Computed values

Formula & Symmetry & System & Functional & Remark & Result \\
\hline
In$_{6}$AlP$_{6}$Sb & R3m, no. 160 & neutral Sb$_\text{P}$ (site 6 of 6), supercell size: 42 atoms, reference: pure elements & PBEsol & doubtful: it relaxed to a cell whose proportions differ from the given one's by over 8% & formation energy 0.6 eV \\
Au$_{5}$Ag$_{4}$Ge & P4/mmm, no. 123 & - & SevenNet-l3i5 (machine-learned potential) & - & shear modulus (Hill average) 13.75 GPa; Young's modulus (Hill average) 39.56 GPa; elastic constant C11 129.7 GPa; elastic constant C12 96.43 GPa; elastic constant C13 99.80 GPa; elastic constant C33 120.4 GPa \\
IrNi(100) & I4$_{1}$/amd, no. 141 & 7.3 Å thick film & TM & - & work function 5.3 eV \\
Ru$_{3}$CoAl$_{4}$(100) & I4/mmm, no. 139 & 6.2 Å thick film & PBEsol & - & work function 4.8 eV \\
CoPdZrSi$_{2}$ & F222, no. 22 & - & HSE06 & - & bulk modulus 190 GPa \\
Ba3In2AsP3 & Cm & - & PBEsol & - & volume 29 Å³ per atom \\
Ga5N2As2Sb & R3m & Ge substituting for As (site 1 of 2), 1 in 8 & MS1 & doubtful: it includes the strain energy of another functional's geometry & substitution energy 0.9 eV \\
V$_{5}$Cr$_{4}$Zn(101) & P4/mmm, no. 123 & 11.4 Å thick film & LDA & doubtful: it includes the strain energy of another functional's geometry & surface energy 3.3 J/m² \\